At the DFT-LDA level, a sheet of 1T-hafnium disulfide (2-layer) shows an energy of cleavage of 0.20 J m-2.
According to HSE06@PBE, the magnesium sulfide(10-10) surface in P63mc (7.0 Å thin film) has an E_vac − E_VBM of 7.37 eV.
At the DFT (PBE) level, Fe2CoPt in Immm shows a lattice constant a of 2.894 Å, a length of lattice vector b of 4.252 Å, a c-axis lattice parameter of 8.337 Å, a ρ of 11.84 g/cc, an avg. NN distance r_NN of 2.481 Å and a shortest nearest-neighbor distance of 2.450 Å.
At the DFT (PBE) level, the WTa3O8(010) surface in Cmmm (7.1 Å thin film) shows a DOS within ~0.2 eV of E_F of 0.626 states/eV per atom.
At the rigid-ion Morse (force field) level, BaSrCu4O4 in I-4m2 (remark: doubtful: it relaxed to a cell whose proportions differ from the given one's by over 8%) shows an average volume per atom of 14.9 Å³/atom.
At the HSE06 hybrid DFT level, In2SbCl in P-6m2 shows a computed minimum direct band gap of 0.874 eV.
At the DFT (PBE) level, a neutral vacancy on the N sublattice in HfZrCN in P4/mmm (32-site supercell) shows a DOS within ~0.4 eV of E_F of 0.242 states/eV per atom.
According to PET-MAD-S 1.6 (machine-learned potential), a neutral Sr antisite on the Mg site in LiSr4Mg in I422 (24-atom cell, μ_i = μ_i(pure element)) has a ΔE_f of 0.61 eV.
At the r2SCAN meta-GGA level, ScIn2N3 in Cmc21 shows an electron band mass of 0.36 m_e.
According to DFT (PBEsol), tetragonal molybdenum dioxide (remark: doubtful) has a DOS within ~0.2 eV of E_F of 0.429 states/eV per atom and a spin polarization near the Fermi level of 41.92 %.
At the vdW-DF-C09 level, a sheet of ordered HfSe1.5S1.5 in Pm (2-layer) (remark: doubtful) shows an E_vac − E_VBM of 5.65 eV.
At the DFT (PBEsol) level, the O3-NaRhO2(11-20) surface (4.7 Å thin film) shows a workfunction of 3.64 eV.
According to SCAN, the θ-alumina(100) surface (17.4 Å thin film) has an E_vac − E_VBM of 7.21 eV.
At the SevenNet-0 (machine-learned potential) level, a neutral vacancy on the Ge sublattice in Si2CGe in P-4m2 (32-atom cell, μ_i = μ_i(pure element)) (remark: doubtful: it relaxed to a cell whose proportions differ from the given one's by over 8%) shows a ΔE_f of -0.11 eV.
According to LDA (VWN), the L12 Ag3In(111) surface (9.8 Å thin film) (remark: doubtful: it includes the strain energy of another functional's geometry) has a surface energy of 1.02 J m-2.
At the r2SCAN meta-GGA level, a neutral vacancy on the S sublattice (site 3 of 3) in Zr2Sn2S5Se3 in Cm (24-atom cell, μ_i = μ_i(pure element)) (remark: doubtful) shows a ΔE_f of 1.61 eV.